DFT results

According to r2SCAN+rVV10, F₆PtTa in C2/m, monoclinic has a mass density of 7.078 g/cm3, an avg. NN distance rNN of 1.949 Å, a unit-cell edge length b of 6.051 Å, a c-axis lattice parameter of 4.928 Å, an interaxial angle β in the conventional cell of 107.6 ° and a ⟨dNN⟩ (Pt site, 4-fold coordination) of 2.173 Å.
At the hybrid DFT (HSE06) level, Mn₂Se₃ in R3̄c, rhombohedral shows a net spin moment of 0.0 Bohr magnetons per atom.
According to DFT (r2SCAN), LaO₆Ru₂Sc in C2/m, monoclinic has a mass density of 6.721 g/cm3, an avg. NN distance rNN of 2.058 Å, a unit-cell parameter a of 5.133 Å, a unit-cell edge length b of 6.109 Å, a c-axis lattice parameter of 7.668 Å and an interaxial angle β in the conventional cell of 97.85 °.
According to PET-OMat-S (machine-learned potential), B₂Ni₄PdPt in Amm2, orthorhombic (biaxial ε∥ = -0.8%, (001) plane) has a volume of 11 Å³ per atom.